rev-vdW-DF2 run on 2H-lead iodide, -1.5% biaxial strain in the (0001) plane finished: perpendicular strain ε_⊥ along the (0001) normal = 1.552 %
PBE+D3(BJ) run on ordered HfS0.5Se1.5 in P3m1, no. 156, +1% biaxial strain in the (0001) plane finished: perpendicular strain ε_⊥ along the (0001) normal = -0.405 %
r2SCAN+D3(BJ) run on Nb2WMoS8 in P3m1, +2% biaxial strain in the (0001) plane finished: perpendicular strain ε_⊥ along the (0001) normal = -0.583 %
GGA-PBE run on Mg2PCl in R3m, no. 160, +2.4% biaxial strain in the (0001) plane finished: perpendicular strain ε_⊥ along the (0001) normal = -2.639 %
PBE+D3(BJ) run on CdI2-type MgBr2 in P-3m1, -1% biaxial strain in the (0001) plane finished: perpendicular strain ε_⊥ along the (0001) normal = 0.586 %
GGA-PBE run on MoSiC2 in P63mc, no. 186, +2% biaxial strain in the (0001) plane finished: perpendicular strain ε_⊥ along the (0001) normal = -1.057 %
GGA-PBE run on BaSr2Ti3O9 (barium strontium titanium oxide) in P-3m1, no. 164, +1% biaxial strain in the (0001) plane finished: perpendicular strain ε_⊥ along the (0001) normal = -0.560 %
GGA-PBEsol run on La2FeAlO6 (lanthanum iron aluminum oxide) in R-3, no. 148, +1.5% biaxial strain in the (0001) plane finished: perpendicular strain ε_⊥ along the (0001) normal = 0.128 %
r2SCAN meta-GGA run on Ag3AsS3 in R3c, -2.4% biaxial strain in the (0001) plane finished: perpendicular strain ε_⊥ along the (0001) normal = 4.487 %
GGA-PBE run on VNbC2 (vanadium niobium carbide) in P-6m2, no. 187, -3% biaxial strain in the (0001) plane finished: perpendicular strain ε_⊥ along the (0001) normal = 1.241 %
PBE+D3(BJ) run on ε-InSe in P-6m2, +1% biaxial strain in the (0001) plane finished: perpendicular strain ε_⊥ along the (0001) normal = -0.767 %
GGA-PBEsol run on Zn3S2Se in P3m1, -1% biaxial strain in the (0001) plane finished: perpendicular strain ε_⊥ along the (0001) normal = 0.649 %
rev-vdW-DF2 run on PbGe2SnTe5 in P3m1, no. 156, +2% biaxial strain in the (0001) plane finished: perpendicular strain ε_⊥ along the (0001) normal = -2.830 %
GGA-PBEsol run on yttrium orthoaluminate (YAlO3) in R-3c, no. 167, -0.5% biaxial strain in the (0001) plane finished: perpendicular strain ε_⊥ along the (0001) normal = 0.261 %
rVV10 run on hexagonal GeSb4Te7 in P-3m1, +1% biaxial strain in the (0001) plane finished: perpendicular strain ε_⊥ along the (0001) normal = -1.073 %
r2SCAN meta-GGA run on CaIn2 in P63/mmc, +1.2% biaxial strain in the (0001) plane finished: perpendicular strain ε_⊥ along the (0001) normal = -0.535 %